First-principles data

Formula  Space group  Case  observed  Functional  Remark  Result
epsilon-diiron trioxide(010) slab  -  outermost layer O, subsurface a half layer of O and Fe  -  r2SCAN+U  -  filled surface states above valence top 0.42 eV; empty surface states below conduction bottom 0.24 eV; tensile surface stress averaged over directions 0.9 N/m
monoclinic barium hexaselenodiphosphate(IV)  P2₁/c  -  -  r2SCAN+rVV10 with HSE06 band edges  -  p type limit above valence band -0.16 eV; n type limit below conduction band 0.53 eV
monoclinic Ba₃SrIr₂O₉(110) slab  C2/c  outermost layer a half layer of Ba₂Sr₂, subsurface O  -  r²SCAN  -  surface energy 0.94 J/m²
Fe2TeO6  P42/mnm  neutral Fe vacancy, Fe-rich  -  r2SCAN+U  -  formation energy 9.01 eV
V₁.₅Ti₁.₅B₄  Immm  random substitutional alloy  -  r²SCAN  -  mixing energy -8.2 meV/atom; interaction parameter -0.076 eV per shared site; density 5.04 g/cm³; volume above Vegard's law -0.4 %
HfSiO4  I41/amd  Si on Hf's site next to Si on Hf's site  -  r²SCAN  -  metastable transition level above valence band (0/-1) 3.31 eV; metastable transition level above valence band (-1/-2) 3.25 eV
rhombohedral lanthanum aluminium oxide  -  Laᵢ  -  r2SCAN with HSE06 band edges  -  unpaired electrons (charge +3) 0.00; unpaired electrons (charge +2) 1; unpaired electrons (charge 0) 1
monoclinic C₂H₁₀F₁₀N₂Np₂(110) slab  C2/c  outermost layer a half layer of F, subsurface F  -  r2SCAN+rVV10  -  outer atoms move out from slab middle (F) 1.08 Å
triclinic Ti₈GeSi₇  P-1  dilute B_Si  -  r²SCAN  with a chemical potential of -0.27 eV for the replaced atom  heat of solution from its element 0.25 eV
cubic La₆Ni₆P₁₇(100) slab  I-43m  outermost layer 4 P, subsurface LaP₂ and, on the other side, outermost layer 2 P, subsurface La₄Ni₄P  -  r²SCAN  -  mean surface energy 1.16 J/m²; mean tensile surface stress averaged over directions 1.3 N/m
LiNbO3-type zinc tin trioxide  -  Snᵢ  -  DD-RSH-CAM  further charges may be stable  transition level above valence band (+1/0) 4.36 eV; transition level below conduction band (+1/0) 0.01 eV
MgTe  F-43m  interstitial Mg  -  HSE  further charges may be stable  transition level above valence band (+2/+1) 2.47 eV; transition level below conduction band (+2/+1) 0.86 eV; transition level above valence band (+1/0) 2.70 eV; transition level below conduction band (+1/0) 0.63 eV
YP5  P21/m  neutral P vacancy, site 4f at 0.29 0.53 0.4, P-rich  -  r²SCAN  -  formation energy 1.56 eV
rhombohedral Ag₃VSe₃S(02-21) slab  R3m  outermost layer V, subsurface S, from the bulk band edges  -  HSE  -  ionization energy 4.90 eV
orthorhombic AgNbO(SeO₃)₂  Cmcm  neutral V_O, Wyckoff position 8g (0.15, 0.04, 0.25), O-rich limit  -  r2SCAN+rVV10  -  unrelaxed formation energy 2.57 eV; change of net moment 0.0 μB
Ba4MgSi2N6  Fddd  (011) surface, ending in Ba over Ba and N  -  r²SCAN  -  empty surface states below conduction bottom 0.83 eV; tensile surface stress averaged over directions 1.4 N/m
gamma-tellurium(IV) oxide  P2₁2₁2₁  Cl_O, on the 4a site, fractional coordinates 0.17, 0.25, 0.22  -  r2SCAN with HSE06 band edges  -  transition level above valence band (+1/0) 2.86 eV; transition level below conduction band (+1/0) 1.38 eV; transition level above valence band (0/-1) 3.04 eV; transition level below conduction band (0/-1) 1.21 eV
orthorhombic AgMgVO₄  Pnma  Mg_V  -  r2SCAN with HSE06 band edges  further charges may be stable  transition level above valence band (0/-1) 1.41 eV; transition level below conduction band (0/-1) 2.41 eV; transition level above valence band (-1/-2) 2.00 eV; transition level below conduction band (-1/-2) 1.82 eV; transition level above valence band (-2/-3) 2.53 eV; transition level below conduction band (-2/-3) 1.28 eV
orthorhombic Bi₂O₂(SeO₄)  Ccce  Mg_Bi, host decomposition products as atomic reservoirs  -  r2SCAN with HSE06 band edges  -  formation energy with Fermi level in mid gap 1.28 eV
tetragonal Rb₂SnTe₅(100) slab  I4/mcm  outermost layer 2 Te, subsurface Rb₂SnTe  -  r2SCAN+rVV10  -  surface energy 0.28 J/m²
trigonal Ca₃Al₃NbSi₂O₁₄  P321  Li_Ca  -  r2SCAN with HSE06 band edges  -  transition level above valence band (0/-1) 1.83 eV; transition level below conduction band (0/-1) 3.76 eV
α-strontium metatantalate(201) slab  -  outermost layer 2 O, subsurface SrO₂, from the bulk band edges  -  r²SCAN  -  electron affinity 2.65 eV
monoclinic MgTa₂Ir₃Sb₃  Cc  V_Sb, Wyck. 4a, frac. coords. 0.24 0.08 0.76, most defect-favoring growth limit  -  r2SCAN with HSE06 band edges  further charges may be stable  formation energy with Fermi level in mid gap 4.06 eV
orthorhombic SrMg₄Au(100) slab  Pmma  outermost layer a half layer of Mg, subsurface Mg and SrMgAu  -  r²SCAN  -  work function 3.28 eV
β-trilithium tantalate  C2/c  V_Li, site (0.19, 0.12, 0.89), multiplicity 8, Wyckoff letter f  -  HSE  further charges may be stable  transition level above valence band (+1/-1) 0.91 eV; transition level below conduction band (+1/-1) 5.30 eV
tetragonal AgHg₂AlTe₄  I-42m  Mg_Al, at the chemical potential limit most favorable to the defect  -  r2SCAN+rVV10 with HSE06 band edges  -  formation energy with Fermi level in mid gap 0.42 eV
orthorhombic lead aluminate(120) slab  Ama2  outermost layer a half layer of O, subsurface O and Al, from the bulk band edges  -  HSE  -  electron affinity 2.21 eV
Cr₀.₁₂₅Hf₀.₈₇₅O₂  P2₁/c  random substitutional alloy  -  r²SCAN  -  mean nearest neighbour distances (Hf–O) 2.15 Å; mean nearest neighbour distances (Cr–O) 2.11 Å
tetragonal Pd₂Be(103) slab  I4/mmm  outermost layer Pd, subsurface Be  -  r²SCAN  -  work function 4.88 eV
half-Heusler ZrRhSb  -  As_Sb, at the chemical potential limit most favorable to the defect  -  r2SCAN with HSE06 band edges  -  formation energy with Fermi level at valence band top (charge 0) 0.22 eV
zinc-blende aluminium arsenide(100) slab  -  outermost layer a half layer of Al, subsurface As, from the bulk band edges  AlAs (F-43m): electron affinity = 3.5 eV (approximate value)  r²SCAN  -  electron affinity 3.71 eV
hexagonal Sc₃Rh₃GeAs₂(11-21) slab  P-62m  outermost layer 2 As, subsurface 2 Sc and, on the other side, outermost layer RhGe, subsurface Sc  -  r²SCAN  -  mean surface energy 1.31 J/m²; mean tensile surface stress averaged over directions 1.5 N/m